First-principles data

Within r²SCAN with HSE06 band edges, the O vacancy (V_O) in ilmenite zinc metastannate (remark: further charges may be stable) is found to have an emission FWHM at 300 K for hole capture in charge state +1 of 0.63 eV. Within r²SCAN with HSE06 band edges, Be vacancy in CdBeS2 (I-42d) is found to have an emission linewidth at 300 K for electron capture by the -1 charge state of 0.40 eV. Within r²SCAN with HSE06 band edges, Zr replacing Y (Zr_Y) in MgAgYF6 (P42nm, no. 102) is found to have an emission FWHM at 300 K for hole capture in charge state 0 of 0.75 eV. S replacing O (S_O) in alpha-aluminum oxide was studied in r²SCAN with HSE06 band edges (remark: further charges may be stable), where its emission linewidth at 300 K for electron capture by the +1 charge state equals 0.74 eV. A Mg-on-Bi antisite defect (Mg_Bi) in BiMg2O6P (Pnma, no. 62) was studied in r²SCAN with HSE06 band edges, where its emission linewidth at 300 K for electron capture by the 0 charge state equals 0.67 eV. Al on Sn's site in Mg2SnGeN4 (Pmn21) was studied in r²SCAN with HSE06 band edges (remark: further charges may be stable), where its emission linewidth at 300 K for electron capture by the 0 charge state equals 0.48 eV. Within HSE06, Sb replacing Ge (Sb_Ge) in calcium metagermanate wollastonite (Wyck. 2i, x/a = 0.23, y/b = 0.11, z/c = 0.32) is found to have an emission FWHM at 300 K for hole capture in charge state 0 of 0.84 eV. Within r²SCAN with HSE06 band edges, N replacing O (N_O) in double perovskite NbTmBa2O6 (remark: further charges may be stable) is found to have an emission linewidth at 300 K for electron capture by the 0 charge state of 0.70 eV. Within r²SCAN+rVV10 with HSE06 band edges, the Mg vacancy (V_Mg) in Al2Mg2Se5 (P-3m1, no. 164) is found to have an emission linewidth at 300 K for electron capture by the -1 charge state of 0.40 eV. Within HSE06, Er replacing Ta (Er_Ta) in B-tantala (C2/c, no. 15) (remark: further charges may be stable) is found to have an emission linewidth at 300 K for electron capture by the -1 charge state of 0.78 eV. Within r²SCAN with HSE06 band edges, the Zn vacancy (V_Zn) in BeZn3Se4 (I-42m, no. 121) (Wyck. 2a, frac. coords. 0 0 0) is found to have an emission linewidth at 300 K for electron capture by the -1 charge state of 0.34 eV. La on Ca's site in Ca4TiN4 (P-1) (site 2i at 0.26 0.77 0.52) was studied in r²SCAN with HSE06 band edges, where its emission FWHM at 300 K for hole capture in charge state 0 equals 0.44 eV. Within r²SCAN with HSE06 band edges, Al replacing Mg (Al_Mg) in TiMg3SrN4 (I41/a, no. 88) (at (0.02, 0.41, 0.06), Wyckoff 16f) is found to have an emission FWHM at 300 K for hole capture in charge state 0 of 0.50 eV. Within HSE06, an Al self-interstitial (Al_i) in ordered Ga0.25Al1.75O3 (R-3, no. 148) (remark: further charges may be stable) is found to have an emission FWHM at 300 K for hole capture in charge state +2 of 1.00 eV. Ga replacing Sn (Ga_Sn) in tin(IV) fluoride (SnF4) (I4/mmm, no. 139) was studied in r²SCAN+rVV10 with HSE06 band edges (remark: further charges may be stable), where its emission linewidth at 300 K for electron capture by the 0 charge state equals 0.78 eV. Within r²SCAN+rVV10 with HSE06 band edges, Pm on Mg's site in Mg2TeSe (Cm) (site 2a at 0.75 0 0.21) (remark: further charges may be stable) is found to have an emission FWHM at 300 K for hole capture in charge state 0 of 0.42 eV.